First-principles data

ωB97M-V//r2SCAN+rVV10 gives SiMe3(NMe2) adsorbed on α-cristobalite SiO2(101) with 4.9 Si-CH3 per nm² (coverage 0.61 per nm², intact) (remark: not checked against measurements) an E_ads (negative for stable adsorption) of -0.49 eV. HSE06-D3//r2SCAN+rVV10 gives BCl3 adsorbed on the hydroxylated (-111) surface of monoclinic HfO2 carrying 2.3 terminal OH, 2.3 bridging OH and 2.3 H2O per nm² (coverage 0.76 per nm², intact) (remark: not checked against measurements; partly dissociated, with a bond stretched by over 18%; a bond of the surface opens) an E_ads (negative for stable adsorption) of -2.20 eV. HSE06-D3//r2SCAN+rVV10 gives AlCl3 on clean anatase TiO2(001) (coverage 0.78 per nm², intact) (remark: not checked against measurements; partly dissociated, with a bond stretched by over 18%; the real surface's reconstruction is left out; counts from the monomer, though the vapour can be largely dimers; a bond of the surface opens) an E_ads (negative for stable adsorption) of -4.83 eV. ωB97M-V//r2SCAN+rVV10 predicts that SiH4 adsorbed on Si(100)-(2×1), with one F on each dimer atom (coverage 0.85 per nm², intact) (remark: not checked against measurements) has an E_ads (negative for stable adsorption) of -0.28 eV.